DFT results

r²SCAN predicts that RbNa2BO3 (Pmmn) has an RMS atomic displacement (Rb, a axis, 298 K) of 0.121 Å, a root mean square displacement (RMSD) of Rb along the crystallographic b axis at 298 K of 0.129 Å, an rms displacement of Rb along c at 298 K of 0.126 Å, an RMS atomic displacement (Na, a axis, 298 K) of 0.112 Å, a root mean square displacement (RMSD) of Na along the crystallographic b axis at 298 K of 0.115 Å and an rms displacement of Na along c at 298 K of 0.109 Å.
r2SCAN+rVV10 predicts that PdBa6Se5 (C2/m) has an RMS atomic displacement (Se, a axis, 298 K) of 0.110 Å, a root mean square displacement (RMSD) of Se along the crystallographic b axis at 298 K of 0.110 Å and an rms displacement of Se along c at 298 K of 0.110 Å.
r2SCAN+rVV10 gives BaCuAs (P63/mmc) an rms displacement of Ba along c at 298 K of 0.095 Å, a 298 K rms displacement ⟨u_⊥c²⟩^(1/2) of barium atoms of 0.094 Å, an rms displacement of Cu along c at 298 K of 0.103 Å, a 298 K rms displacement ⟨u_⊥c²⟩^(1/2) of copper atoms of 0.100 Å, an rms displacement of As along c at 298 K of 0.104 Å and a 298 K rms displacement ⟨u_⊥c²⟩^(1/2) of arsenic atoms of 0.080 Å.
r2SCAN+rVV10 gives Ba2BeP2 (Ibam) an RMS atomic displacement (Ba, a axis, 298 K) of 0.112 Å, a root mean square displacement (RMSD) of Ba along the crystallographic b axis at 298 K of 0.107 Å, an rms displacement of Ba along c at 298 K of 0.105 Å, an RMS atomic displacement (Be, a axis, 298 K) of 0.107 Å, a root mean square displacement (RMSD) of Be along the crystallographic b axis at 298 K of 0.114 Å and an rms displacement of Be along c at 298 K of 0.109 Å.
r²SCAN predicts that beta-ZnPd (P4/mmm) has an rms displacement of Pd along c at 298 K of 0.094 Å, a 298 K rms displacement ⟨u_⊥c²⟩^(1/2) of palladium atoms of 0.076 Å, an rms displacement of Zn along c at 298 K of 0.086 Å and a 298 K rms displacement ⟨u_⊥c²⟩^(1/2) of zinc atoms of 0.086 Å.
r²SCAN gives Mg2Cu3SbO6 (R-3c) an rms displacement of Cu along c at 298 K of 0.062 Å, a 298 K rms displacement ⟨u_⊥c²⟩^(1/2) of copper atoms of 0.122 Å, an rms displacement of Mg along c at 298 K of 0.088 Å, a 298 K rms displacement ⟨u_⊥c²⟩^(1/2) of magnesium atoms of 0.069 Å, an rms displacement of Sb along c at 298 K of 0.058 Å and a 298 K rms displacement ⟨u_⊥c²⟩^(1/2) of antimony atoms of 0.057 Å.
r²SCAN predicts that Sn3(P2O7)2 (P21/c) has an RMS atomic displacement (O, a axis, 298 K) of 0.118 Å, a root mean square displacement (RMSD) of O along the crystallographic b axis at 298 K of 0.121 Å and an rms displacement of O along c at 298 K of 0.122 Å.
r²SCAN gives Zr3AlC (Cmcm) an RMS atomic displacement (C, a axis, 298 K) of 0.066 Å, a root mean square displacement (RMSD) of C along the crystallographic b axis at 298 K of 0.073 Å and an rms displacement of C along c at 298 K of 0.068 Å.